Computed values

## tetragonal Mo1 Nb1 Ta1 W1 (#99)
SevenNet-0 (machine-learned potential) results
bulk elastic modulus: 238 GPa

## orthorhombic Ge1 Hf1 O4 (#65)
MS-B86bl results
average electron effective mass: 0.34 m0

## orthorhombic Ag3 Au5 (#38)
r2SCAN meta-GGA results
V/N: 17.5 Å³ per atom

## Hf2ZrN (Immm)
SevenNet-l3i5 (machine-learned potential) results
V/N: 17.6 Å³ per atom